First-principles data

With hybrid DFT (HSE06), we obtain for a nitrogen–lithium defect pair (N_{O}–Liᵢ) in α-quartz SiO₂ (P3₂21) (μ_tot(q = -1) = 1 μB, μ_tot(q = -2) = 0 μB, q = -2 in a metastable atomic configuration) (remark: one charge is never the lowest (negative U); the pair isn't bound at some charges; such energies were too low in their lab check) a vertical photoionization energy (electron release from charge -2) of 2.95 eV and a vertical emission energy if radiative (hole capture at charge -2) of 4.87 eV.

Calculations on gallium on the zirconium site (Ga_{Zr}) in monoclinic ZrO₂ (total magnetic moment 1 μB for q = 0 and 0 μB for q = -1) with DFT (r2SCAN) (remark: the same atoms are lower as another defect; the host also self-traps holes; such energies were too low in their lab check) yield a vertical photoionization energy (hole release from charge 0) of 1.18 eV.

Calculations on nitrogen on the oxygen site (N_{O}) in anatase TiO₂ (μ_tot(q = +6) = 1 μB, μ_tot(q = +5) = 0 μB, q = +5 in a metastable atomic configuration) with DFT (r2SCAN) (remark: it has rearranged away from the named sites; one charge is never the lowest (negative U); an unsure charge correction; the host also self-traps holes; such energies were too low in their lab check) yield a vertical photoionization energy (hole release from charge +6) of 2.48 eV.

With hybrid DFT (HSE06), we obtain for Zn on Al's site next to a vacancy of N in wurtzite AlN (P63mc) (net spin 1 μB at charge -1 and 0 μB at charge -2) (remark: such energies were too low in their lab check) a vertical photoionization energy (electron release from charge -2) of 0.96 eV and a vertical emission energy if radiative (hole capture at charge -2) of 4.63 eV.

Calculations on mercury on the magnesium site (Hg_{Mg}) in MgO (total magnetic moment 1 μB for q = -1 and 0 μB for q = -2) with DFT (r2SCAN) (remark: such energies were too low in their lab check) yield a vertical photoionization energy (electron release from charge -2) of 1.73 eV and a vertical emission energy if radiative (hole capture at charge -2) of 3.96 eV.

Calculations on Mn on Si's site in 3C-SiC (F-43m) (net spin 3 μB at charge 0 and 4 μB at charge -1) with DFT (r2SCAN) (remark: such energies were too low in their lab check) yield a vertical photoionization energy (electron release from charge -1) of 0.54 eV and a vertical emission energy if radiative (hole capture at charge -1) of 1.19 eV.

Calculations on a gallium–gallium defect pair (Ga_{Si}–Ga_{Si}) in Si (total magnetic moment 1 μB for q = -1 and 0 μB for q = -2) with HISS (remark: the pair isn't bound at some charges; such values missed their lab check) yield a vertical photoionization energy (electron release from charge -2) of 0.55 eV, a vertical emission energy if radiative (hole capture at charge -2) of 0.87 eV and a vertical photoionization energy (hole release from charge -1) of 1.38 eV.